DFT results

Q: What does r²SCAN give for a (10-17)-oriented surface of rhombohedral Mo2O3 (R-3c)?
A: The surface energy is 2.21 J/m².

Task: estimate the r²SCAN result for a (1 0 0)-oriented surface of cubic Nb6InSb (Pm-3).
Answer: surface energy 2.07 J/m²

Q: What does r²SCAN give for a (1 1 1)-oriented surface of monoclinic Ba3Sr2Ge2N6 (C2/m) (remark: perhaps lowered by a distortion)?
A: The surface energy is 0.48 J/m².

Q: What does r²SCAN give for rhombohedral Ca4PtO6 (R-3c)?
A: The E_f is -2.58 eV/atom.